DFT results

IrPd (P4/mmm), 1 + 1 superlattice; PBEsol; θD from elastic constants 379.5 K
TiSnSe4 (#82), 1 + 1 superlattice; SevenNet-l3i5 (machine-learned potential); θD from elastic constants 113.6 K
FeCoPtNi (Pmmm); PET-OMat-S (machine-learned potential); θD from elastic constants 400.4 K
ThGeTe (#139); PBEsol; θD from elastic constants 255.7 K
Ru2Ni2GeSi3 (Pm); MACE-MPA-0 (machine-learned potential); θD from elastic constants 479.0 K
Sn2Pb2S2SeTe (#6), 2 + 2 superlattice; PET-OMat-S (machine-learned potential); θD from elastic constants 144.5 K
Li2NaSi (#139); PET-MAD-S 1.6 (machine-learned potential); θD from elastic constants 482.9 K
Ba2AgAuBi2 (#187), 1 + 1 superlattice; PET-OMAD-S (machine-learned potential); θD from elastic constants 170.8 K
Fe2TeSeS2 (Pm), 1 + 1 superlattice; MACE-MPA-0 (machine-learned potential); θD from elastic constants 406.2 K
Al2Ga2SbAs3 (P3m1), 2 + 2 superlattice; PET-MAD-S 1.6 (machine-learned potential); θD from elastic constants 323.6 K
Lu2Au2SnGe (P3m1), 1 + 1 superlattice; PET-OMAD-S (machine-learned potential); θD from elastic constants 211.6 K
PtRuNi2Si2Ge2 (#6), 1 + 1 superlattice; PET-OMat-S (machine-learned potential); θD from elastic constants 344.1 K